DFT results

tetragonal AgLu2Pd (space group P4/mmm, tetragonal); rev-vdW-DF2; DOS within ~0.2 eV of E_F: 0.653 states/eV per atom
rhombohedral GaH6Y (space group R-3m, rhombohedral), +2% biaxial strain in the (0001) plane, other dimensions held; rVV10; DOS within ~0.2 eV of E_F: 0.079 states/eV per atom; strain-induced change in total energy: 3.363 meV/atom; mean in-plane stress σ_∥ (positive = tensile): 3.302 GPa
tetragonal CdCuOS (space group P4/nmm, tetragonal); GGA-PBEsol; DOS within ~0.2 eV of E_F: 0.311 states/eV per atom
orthorhombic Mo5Pt3 (space group Cmmm, orthorhombic), on the lattice of Nb5Pt3; r²SCAN; DOS within ~0.2 eV of E_F: 0.962 states/eV per atom
Ba2CuO2F2 (space group I4/mmm); WC; DOS within ~0.2 eV of E_F: 0.109 states/eV per atom; Hill shear modulus: 40.27 GPa; aggregate Young's modulus Y (VRH): 105.3 GPa; elastic stiffness constant C11: 177.2 GPa; elastic stiffness constant C12: 64.69 GPa; elastic stiffness constant C13: 50.38 GPa
cubic CaCdCu4 (space group F-43m, cubic); GGA-PBEsol; DOS within ~0.2 eV of E_F: 0.586 states/eV per atom; Hill shear modulus: 39.17 GPa; aggregate Young's modulus Y (VRH): 103.7 GPa; elastic stiffness constant C11: 142.0 GPa; elastic stiffness constant C12: 75.82 GPa; elastic stiffness constant C44: 43.85 GPa
cubic AlCZr3 (space group Pm-3m, cubic); DFT-LDA; DOS within ~0.2 eV of E_F: 0.443 states/eV per atom; Hill shear modulus: 87.38 GPa; aggregate Young's modulus Y (VRH): 219.7 GPa; elastic stiffness constant C11: 310.9 GPa; elastic stiffness constant C12: 70.84 GPa; elastic stiffness constant C44: 70.51 GPa
Ir3Au (space group R-3m); TASK; DOS within ~0.2 eV of E_F: 0.843 states/eV per atom; average Fermi velocity: 5.720 10⁵ m/s
rhombohedral As2Ga5Sb3 (space group R-3m, rhombohedral), on the lattice of In5As2Sb3; HSE (remark: doubtful: this method may have relaxed the cell to another structure than the given one); DOS within ~0.2 eV of E_F: 0.456 states/eV per atom
hexagonal AlInSc4 (space group P-6m2, hexagonal); r²SCAN; DOS within ~0.2 eV of E_F: 1.259 states/eV per atom
tetragonal CrNi8V (space group P4/m, tetragonal), -1.2% biaxial strain in the (001) plane; GGA-PBEsol; DOS within ~0.2 eV of E_F: 1.317 states/eV per atom; strain-induced change in total energy: 2.962 meV/atom; mean in-plane stress σ_∥ (positive = tensile): -3.737 GPa
trigonal Co3Ni2Ru (space group P3m1, trigonal); LDA (VWN); DOS within ~0.2 eV of E_F: 1.213 states/eV per atom; spin polarization near E_F: -48.44 %; highest spin moment of any atom: 1.690 Bohr magnetons
InGeTe2 (space group R-3m), +1% uniaxial strain along [1-100], other dimensions held; GGA-PBEsol; DOS within ~0.2 eV of E_F: 0.420 states/eV per atom; average Fermi velocity: 7.443 10⁵ m/s; strain-induced change in total energy: 0.679 meV/atom; uniaxial stress (tension positive): 0.771 GPa
hexagonal Fe3Zn (space group P-6m2, hexagonal); MVS; DOS within ~0.2 eV of E_F: 0.830 states/eV per atom; average Fermi velocity: 2.748 10⁵ m/s
hexagonal Ag2Cu3Pt (space group P-6m2, hexagonal); GGA-PBEsol; DOS within ~0.2 eV of E_F: 0.328 states/eV per atom; Hill shear modulus: 54.86 GPa; aggregate Young's modulus Y (VRH): 147.9 GPa; elastic stiffness constant C11: 257.4 GPa; elastic stiffness constant C12: 136.8 GPa; elastic stiffness constant C13: 104.4 GPa
trigonal Al2LaSi2Y (space group P-3m1, trigonal), on the lattice of CaLaAl2Si2; LDA (VWN); DOS within ~0.2 eV of E_F: 0.310 states/eV per atom
V2Ni3 (space group I4/mmm); PBEsol+SOC; DOS within ~0.2 eV of E_F: 1.011 states/eV per atom
cubic Cu2Ge (space group Fm-3m, cubic); DFT-LDA; DOS within ~0.2 eV of E_F: 0.364 states/eV per atom; average Fermi velocity: 10.76 10⁵ m/s
tetragonal AuPd2Zn (space group P4/mmm, tetragonal); GGA-PBEsol (remark: doubtful: two programs disagree under PBEsol); DOS within ~0.2 eV of E_F: 0.536 states/eV per atom; orientation-averaged ρλ product: 10.39 10⁻¹⁶ Ω m²; bulk resistivity × MFP, basal plane: 12.49 10⁻¹⁶ Ω m²; v_t (polycrystal): 1.737 km s⁻¹; θ_D^el: 237.7 K
α-manganese(II) selenide (space group Fm-3m, cubic); DFT-LDA (remark: not the ground state); DOS within ~0.2 eV of E_F: 0.753 states/eV per atom; average Fermi velocity: 5.419 10⁵ m/s; spin polarization near E_F: -35.24 %; highest spin moment of any atom: 3.552 Bohr magnetons
rhombohedral C3PbSi (space group R-3m, rhombohedral); r2SCAN-L; DOS within ~0.2 eV of E_F: 0.119 states/eV per atom
cubic Hf3OTa (space group Pm-3m, cubic); WC; DOS within ~0.2 eV of E_F: 0.529 states/eV per atom
cubic Ni2Ti (space group Fd-3m, cubic), +1.6% uniaxial strain along [001], other dimensions held; GGA-PBEsol; DOS within ~0.2 eV of E_F: 1.343 states/eV per atom; strain-induced change in total energy: 2.946 meV/atom; uniaxial stress (tension positive): 4.746 GPa
tetragonal AgLaMgY (space group P4mm, tetragonal); SCAN+rVV10; DOS within ~0.2 eV of E_F: 0.891 states/eV per atom; average Fermi velocity: 2.884 10⁵ m/s
tetragonal AgLuO (space group P4/nmm, tetragonal); SOGGA; DOS within ~0.2 eV of E_F: 0.176 states/eV per atom
hexagonal CGa2Ti6 (space group P-62m, hexagonal); r²SCAN; DOS within ~0.2 eV of E_F: 0.597 states/eV per atom
tetragonal BLaRu2Si2 (space group P4/mmm, tetragonal); GGA-PBEsol; DOS within ~0.2 eV of E_F: 0.423 states/eV per atom; Hill shear modulus: 114.2 GPa; aggregate Young's modulus Y (VRH): 282.3 GPa; elastic stiffness constant C11: 392.4 GPa; elastic stiffness constant C12: 123.8 GPa; elastic stiffness constant C13: 68.90 GPa
CdPbSe2 (space group P4/mmm); r²SCAN; DOS within ~0.2 eV of E_F: 0.131 states/eV per atom
tetragonal Bi2BrO4Sm (space group P4/mmm, tetragonal); GGA-PBEsol; DOS within ~0.2 eV of E_F: 0.761 states/eV per atom; spin polarization near E_F: 99.78 %; highest spin moment of any atom: 4.971 Bohr magnetons
tetragonal AsBaFe2P (space group I4mm, tetragonal), -0.75% uniaxial strain along [100]; MS-PBEl; DOS within ~0.2 eV of E_F: 0.581 states/eV per atom; strain-induced change in total energy: 0.449 meV/atom; uniaxial stress (tension positive): -1.003 GPa
tetragonal RuTa2W2 (space group I4/mmm, tetragonal); LAK; DOS within ~0.2 eV of E_F: 0.635 states/eV per atom
rhombohedral Al4As3GaN2 (space group R3m, rhombohedral), +1.5% biaxial strain in the (0001) plane; r2SCAN+SOC; DOS within ~0.2 eV of E_F: 0.030 states/eV per atom; strain-induced change in total energy: 4.715 meV/atom; mean in-plane stress σ_∥ (positive = tensile): 2.826 GPa